PBEsol ΔSCF on r²SCAN+rVV10 geometries gives a surface N atom (bonded to 4 Si; 1.9 Å below the adsorbate-free surface's top heavy atom; one of 3 alike) beside intact adsorbed HNMe2 on bare (10$\bar{1}$0)-oriented β-Si$_3$N$_4$ surface (coverage 0.76 × 10¹⁴ cm⁻²) (remark: its lab check passed, but had no case like this; a bond of the surface opens) a core-level N 1s binding energy (from the vacuum level of the adsorbate-free surface, calibrated to one measured line) of 404.22 eV and a core-level N 1s binding-energy shift (relative to the substrate's own line) of 0.56 eV.